DFT results

Co (0001), bare, trichloro(cyclopentadienyl)hafnium adsorbed, 0.84 nm² cell; r2SCAN+rVV10; shortest adsorbate–surface Hf–Co distance (Hf of the adsorbate, Co of the surface): 2.62 Å; shortest adsorbate–surface Cl–Co distance (Cl of the adsorbate, Co of the surface): 2.41 Å; maximum relative elongation of the molecule's Hf–Cl bonds on adsorption: 13 %; net molecular charge in the adsorbed state (Bader partitioning): -0.37 e